Formula	Space group	System	Method	Remark	Result
Mg₂ZnCdTe₄	#115	1 + 1 superlattice	PBEsol	-	bulk modulus B0 41 GPa
Bi₂S₃	-	2D sheet, two layers, parallel, S over Bi	PBEsol+D3(BJ)	-	ionization potential (IP) 5.87 eV
PtSe₂	-	2D sheet	HSE06@PBE	-	calculated Eg 1.82 eV
HfCoNi	#74	1 + 1 superlattice	PBEsol	-	density of electronic states g(E) within roughly 0.4 eV on either side of the Fermi level 1.091 states/eV per atom; spin polarization ratio near the Fermi energy -15.70 %; largest single-site spin moment (m_max) 0.323 μ_B
HfZrTi₂N₂	#4	2 + 2 superlattice	vdW-DF-cx	-	average volume per atom 13.9 Å³/atom
Ta₂Nb₂CN₂	#119	1 + 1 superlattice	PET-OMat-S (machine-learned potential)	-	average volume per atom 12.3 Å³/atom
RbLaHfZrO6	Amm2	2 + 2 superlattice	HSE06@PBE	-	calculated Eg 5.17 eV
WGe₂	#139	-	PET-MAD-S 1.6 (machine-learned potential)	-	elastic constant C44 137.8 GPa; ν_VRH 0.182; aggregate compressional wave velocity VP 5.415 km s⁻¹; polycrystalline shear wave velocity 3.375 km s⁻¹; Debye temperature ΘD from the average sound velocity 448.7 K
Ti₂TaCrC₂	#194	-	PET-OMat-S (machine-learned potential)	-	elastic constant C44 85.60 GPa; max. Γ phonon freq. (computed cell) 693.1 cm⁻¹
HgZnSeTe	#25	-	PBEsol	-	D_calc 6.956 g/cm^3; average nearest-neighbour interatomic distance 2.567 Å; lattice parameter a 4.269 Å; cell parameter along the b axis 4.321 Å; c-axis lattice parameter 6.116 Å; average nearest-neighbor distance around Hg (CN = 4) 2.727 Å
ordered Ta₀.₅Nb₀.₅Sb₂	#10	1 + 1 superlattice	PBE	-	density of electronic states g(E) within roughly 0.4 eV on either side of the Fermi level 0.225 states/eV per atom
Cs₂MgCdBr₆	#164	1 + 1 superlattice	PBE+D3(BJ)	doubtful: it includes the strain energy of another functional's geometry	ΔHf -1.69 eV/atom